DFT results

With DFT (r2SCAN), we obtain for an O vacancy paired with O-site N in magnesia [Fm-3m] (charge +1) an average Bader charge of 2 Mg atoms 1.6 Å from the defect center of 1.63 e, an average Bader charge of 2 Mg atoms 2.6 Å from the defect center of 1.66 e, an average Bader charge of 2 Mg atoms 2.7 Å from the defect center of 1.65 e, an average Bader charge of 2 Mg atoms 3.3 Å from the defect center of 1.66 e, an average Bader charge of 2 Mg atoms 3.5 Å from the defect center of 1.65 e and an average Bader charge of 4 O atoms 3.8 Å from the defect center of -1.67 e.